DFT results

Crystal & Space group & Method & mh* (harmonic average over directions) [m_0] \\
\hline
trigonal AcScTeO6 & No. 149 & r2SCAN+rVV10 & 1.651 \\